Calculated properties

## zinc on the hafnium site near the interface of a-HfO$_2$ on a-InGaZnO$_4$, d = 2.6 Å from interface 2 (a-HfO$_2$ side), 6-coordinated by O, E$_F$ = E$_V$ of a-InGaZnO$_4$, reservoirs hcp Zn and hcp Hf
DFT (r2SCAN) results
remark: one site in one model; includes a wider rearrangement of the stack; not converged with the cell's size; not checked against measurements
E$_{form}$(q = +1): 8.40 eV

## Zr(MeCp)(CH3) adsorbed on Si-terminated ZrSi2(021) (axes c < a < b)
r2SCAN+rVV10//rev-vdW-DF2 results
remark: the same calculation in rev-vdW-DF2 missed its lab check
energy of formation from Zr(s), CH$_4$(g) and H$_2$(g): 4.47 eV

## H* on EtCp-precovered Ir(211) (1.6 EtCp/nm²), supercell area of 1.82 nm²
optB88-vdW//rev-vdW-DF2 results
remark: the same calculation in rev-vdW-DF2 missed its lab check on clean surfaces
formation energy with H$_2$(g) as the reference state: -0.72 eV

## Hf(HN(CH3)2)CpN adsorbed on Hf/N-terminated HfN(100)
rev-vdW-DF2 results
remark: this method missed its lab check
formation energy relative to Hf(s), CH$_4$(g), NH$_3$(g) and H$_2$(g): 4.92 eV

## Ni(CH2CHCH2)Cp adsorbed on Si-terminated NiSi2(111) precovered with 7.8 Cl per nm², 1.15 nm² cell
RPBE//rev-vdW-DF2 results
remark: the same calculation in rev-vdW-DF2 missed its lab check on clean surfaces
formation energy referenced to the Ni(allyl)Cp molecule in the gas phase: -0.02 eV

## V_O near the a-SiO$_2$/β-Ga$_2$O$_3$($\bar{2}$01) interface, 6.1 Å into the β-Ga2O3 from interface 2, at a site bonded to 4 Ga, Fermi level at the VBM of β-Ga2O3, against O2 molecules
DFT (r2SCAN) results
remark: one site in one model; not converged with the cell's size; an unsure charge correction; not checked against measurements
E$_{form}$(q = +2): 0.25 eV

## Ni(CH2CHCH2)Cp adsorbed on Ni/Si-terminated NiSi(111) precovered with 7.8 Ni per nm², supercell area of 1.16 nm²
RPBE//rev-vdW-DF2 results
remark: the same calculation in rev-vdW-DF2 missed its lab check on clean surfaces
formation energy referenced to the Ni(allyl)Cp molecule in the gas phase: -1.53 eV

## cyclo-C(O)CHCH$_2$CHCHCHCHCH adsorption structure on Rh(100)
r2SCAN+rVV10//rev-vdW-DF2 results
remark: the same calculation in rev-vdW-DF2 missed its lab check
E$_{form}$ (ref. H$_2$O(g), CH$_4$(g), H$_2$(g)): 6.95 eV

## a Ga vacancy near the interface of Si3N4 on the polar faces of Al0.25Ga0.75N, 5.8 Å into the Al0.25Ga0.75N from interface 1, the metal face, (0001), of Al0.25Ga0.75N against Si3N4, at a site bonded to 4 N, Fermi level at the VBM of Al0.25Ga0.75N, against α-Ga
HISS results
remark: one site in one model; the defect moves or rebonds away from this site; a hybrid's energy for a metal is a doubtful reference; not checked against measurements
E$_{form}$(q = +4): 2.94 eV
E$_{form}$(q = +3): 3.58 eV
E$_{form}$(q = +2): 5.09 eV

## interstitial C near the interface of Al2O3 on 4H-SiC(0001), 0.5 Å into the amorphous Al2O3 from interface 2, the C face, (000-1), of 4H-SiC against Al2O3, bonded to 1 C + 3 Si at charge +2, bonded to 2 Al + 1 C + 1 Si at charge -4, Fermi level at the VBM of 4H-SiC, against graphite
DFT (r2SCAN) results
remark: one site in one model; includes a wider rearrangement of the stack; involves a charge that breaks a bond of the interface's own; the defect moves or rebonds away from this site; not checked against measurements
E$_{form}$(q = -4): 8.96 eV

## H_i near the SiO$_2$/Si$_{0.5}$Ge$_{0.5}$(001) interface, Si$_{0.5}$Ge$_{0.5}$ strained to Si, 1.1 Å into the amorphous SiO2 from interface 2, bonded to 2 Si at charge +1, bonded to 1 Si at charge -1, Fermi level at the VBM of Si0.5Ge0.5, against H2 molecules
HISS results
remark: one site in one model; its depth differs with its charge; not checked against measurements
E$_{form}$(q = +1): 0.85 eV

## interstitial O near the interface of amorphous ZrO2 on amorphous SiO2, 0.6 Å into the amorphous ZrO2 from interface 1, bonded to 2 O at charge +2, bonded to 2 Si + 1 Zr at charge -2, Fermi level at the VBM of amorphous ZrO2, against O2 molecules
hybrid DFT (HSE06) results
remark: one site in one model; the defect moves or rebonds away from this site; not checked against measurements
E$_{form}$(q = +1): -0.70 eV
E$_{form}$(q = 0): 0.87 eV

## oxygen vacancy near the a-ZrO$_2$/a-Al$_2$O$_3$ interface, depth 3.2 Å in a-ZrO$_2$ from interface 1, site with 3 Zr bonds, Fermi level at the a-ZrO$_2$ valence-band maximum, referenced to O$_2$ molecules
hybrid DFT (HSE06) results
remark: one site in one model; not checked against measurements
E$_{form}$(q = +1): 1.37 eV
E$_{form}$(q = 0): 5.72 eV

## Ir(cyclo[CCHCHCHCH]) adsorbed on Si-terminated IrSi(011) (axes b < a < c) precovered with 15.3 Si per nm², supercell area of 1.57 nm²
RPBE//rev-vdW-DF2 results
remark: the same calculation in rev-vdW-DF2 missed its lab check on clean surfaces; an adsorbed state may be short-lived; the layer is metastable
energy of formation from Ir(s), CH$_4$(g) and H$_2$(g): 5.74 eV
change in adsorbate binding energy from the clean surface (positive = weakened, negative = strengthened): -1.17 eV

## NH$_2$ on Ru/Si-terminated CsCl-type RuSi(110) precovered with 14.4 Si atoms per square nanometre, supercell area of 0.97 nm²
optB88-vdW//rev-vdW-DF2 results
remark: the same calculation in rev-vdW-DF2 missed its lab check on clean surfaces; the surface itself rearranges
formation energy relative to NH$_3$(g) and H$_2$(g): -0.68 eV
change in adsorbate binding energy from the clean surface (positive = weakened, negative = strengthened): -0.32 eV

## O vacancy near the Al$_2$O$_3$/As-terminated In$_{0.5}$Ga$_{0.5}$As(001) interface, 1.3 Å into the amorphous Al2O3 from interface 2, the lower As-terminated (001) face of In0.5Ga0.5As against Al2O3, at a site bonded to 3 Al, Fermi level at the VBM of In0.5Ga0.5As, against O2 molecules
hybrid DFT (HSE06) results
remark: one site in one model; includes a wider rearrangement of the stack; not converged with the cell's size; a lower structure may be missing; not checked against measurements
E$_{form}$(q = +2): 4.67 eV

## CH$_2$NH$_2$/NiAl(100) (Al-terminated)
RPBE//rev-vdW-DF2 results
remark: the same calculation in rev-vdW-DF2 missed its lab check
E$_{form}$ (ref. CH$_4$(g), NH$_3$(g), H$_2$(g)): 0.24 eV

## interstitial O in amorphous InGaZnO4 of low density (5.24 g/cm³), at a site where it rests at charge 0 as a peroxide ion, with O bonded to Ga at 1.89 Å, Zn at 2.11 Å, and O bonded to Ga at 1.93 Å, Zn at 2.18 Å, Fermi level at the conduction band minimum, against ½O2
DD-PBE0 results
remark: a learned potential made the glass; not checked against measurements, and a related check on crystals missed; one site in one model; includes a lasting rearrangement of the glass
E$_{form}$, charge state -2: -2.54 eV

## Al on Si's site near the interface of SiO2 on the polar faces of Al0.25Ga0.75N, 5.7 Å into the amorphous SiO2 from interface 2, the N face, (000-1), of Al0.25Ga0.75N against SiO2, at a site bonded to 4 O, Fermi level at the VBM of Al0.25Ga0.75N, against fcc Al and Si
DFT (r2SCAN) results
remark: one site in one model; not checked against measurements
E$_{form}$(q = +1): 2.71 eV
E$_{form}$(q = 0): 2.16 eV
E$_{form}$(q = -1): 2.50 eV

## N vacancy close to the GaN(0001)/Al$_2$SiO$_5$ interface, 1.5 Å into the GaN from interface 1, the Ga face, (0001), of GaN against Al2SiO5, at a site bonded to 4 Ga, Fermi level at the VBM of GaN, against N2 molecules
HISS results
remark: one site in one model; a charge may be bound only by the small cell; not checked against measurements
E$_{form}$(q = -2): 12.80 eV

## an interstitial O2 molecule in amorphous In-Ga-Zn oxide (In:Ga:Zn = 2:1:2), at a site beside a void where it rests at charge 0 as a triplet O2 molecule, with O bonded to no metal, and O bonded to no metal, Fermi level at the conduction band minimum, against O2 gas
HSE06 (relaxed in HSE06) results
remark: a learned potential made the glass; not checked against measurements, and a related check on crystals missed; without dispersion; one site in one model; includes a lasting rearrangement of the glass
E$_{form}$, charge state 0: 1.30 eV

## CoCl adsorbed on Si-terminated CoSi$_2$(111) precovered with 6.3 I per nm², supercell area of 1.12 nm²
optB88-vdW//rev-vdW-DF2 results
remark: the same calculation in rev-vdW-DF2 missed its lab check on clean surfaces; the layer has a lower arrangement that the search missed
energy of formation from Co(s), HCl(g) and H$_2$(g): -0.94 eV
change in adsorbate binding energy from the clean surface (positive = weakened, negative = strengthened): 0.24 eV

## interstitial O near the interface of monoclinic HfO2(001) on amorphous SiO2, 0.1 Å into the monoclinic HfO2 from interface 1, bonded to 1 O at charge +2, bonded to 2 Si at charge -2, Fermi level at the VBM of monoclinic HfO2, against O2 molecules
HISS results
remark: one site in one model; includes a wider rearrangement of the stack; not converged with the cell's size; its depth differs with its charge; not checked against measurements
E$_{form}$(q = -2): 6.36 eV

## P_ad on Cu(111)
rev-vdW-DF2 results
remark: this method missed its lab check
formation energy relative to PH$_3$(g) and H$_2$(g): -0.48 eV

## oxygen interstitial (O_i) in the vicinity of the SiO$_2$–4H-SiC(11$\bar{2}$0) interface, 1.7 Å into the 4H-SiC from interface 2, bonded to 3 Si at charge +2, bonded to 1 C + 1 Si at charge -2, Fermi level at the VBM of 4H-SiC, against O2 molecules
hybrid DFT (HSE06) results
remark: one site in one model; includes a wider rearrangement of the stack; not checked against measurements
E$_{form}$(q = -1): 1.73 eV
E$_{form}$(q = -2): 4.70 eV

## Cu(P(CH3)3) adsorbed on Al-terminated θ-CuAl2(001) precovered with 10.9 Al per nm², supercell area of 1.83 nm²
r2SCAN+rVV10//rev-vdW-DF2 results
remark: the same calculation in rev-vdW-DF2 missed its lab check on clean surfaces
formation energy relative to Cu(s), CH$_4$(g), PH$_3$(g) and H$_2$(g): -0.59 eV

## aluminum on the gallium site near the interface of a-Al$_2$O$_3$ on a-InGaZnO$_4$, 0.4 Å into the amorphous InGaZnO4 from interface 1, at a site bonded to 4 O, Fermi level at the VBM of amorphous InGaZnO4, against fcc Al and α-Ga
DFT (r2SCAN) results
remark: one site in one model; not checked against measurements
E$_{form}$(q = 0): -2.68 eV

## interstitial O near the interface of SiO2 on Si0.75Ge0.25(001) strained to Si, 1.0 Å into the Si0.75Ge0.25 from interface 2, bonded to 2 Si at charge 0, Fermi level at the VBM of Si0.75Ge0.25, against O2 molecules
DFT (r2SCAN) results
remark: one site in one model; not checked against measurements
E$_{form}$(q = 0): -3.98 eV

## atomic carbon adsorbed on molybdenum (321) with carbon preadsorbed at 9.0 atoms/nm², supercell area of 1.11 nm²
r2SCAN+rVV10//rev-vdW-DF2 results
remark: the same calculation in rev-vdW-DF2 missed its lab check on clean surfaces; the surface itself rearranges; the search may have missed a lower arrangement of the layer; may include a further rebuilding of the surface
formation energy relative to CH$_4$(g) and H$_2$(g): 0.72 eV
change in adsorbate binding energy from the clean surface (positive = weakened, negative = strengthened): -0.37 eV

## Me-amd adsorbed on Ru(10-15) precovered with 17.7 Si per nm², 1.69 nm² cell, Me-amd: N,N'-dimethylacetamidinate
rev-vdW-DF2 results
remark: this method missed its lab check on clean surfaces; the surface itself rearranges; the layer rearranges into a lower form than its reference; the layer is metastable
E$_{form}$ (ref. CH$_4$(g), NH$_3$(g), H$_2$(g)): 2.63 eV

## SiI adsorbed on Si-terminated TaSi$_2$(10$\bar{1}$2) with 7.9 × 10¹⁴ atoms/cm² of predeposited Si, supercell area of 1.53 nm²
optB88-vdW//rev-vdW-DF2 results
remark: the same calculation in rev-vdW-DF2 missed its lab check on clean surfaces; the surface itself rearranges
E$_{form}$ (ref. SiH$_4$(g), HI(g), H$_2$(g)): -1.30 eV
change in adsorbate binding energy from the clean surface (positive = weakened, negative = strengthened): 0.27 eV

## hydrogen interstitial close to the amorphous Y$_2$O$_3$/amorphous SiO$_2$ interface, host a-SiO$_2$, depth from interface 1: 3.9 Å, bonded neighbors: 1 O at q = +1, 1 Si at q = -1, Fermi level: VBM of a-Y$_2$O$_3$, reservoir: H$_2$ molecules
DFT (r2SCAN) results
remark: one site in one model; not checked against measurements
E$_{form}$(q = +1): -0.79 eV
E$_{form}$(q = 0): 2.26 eV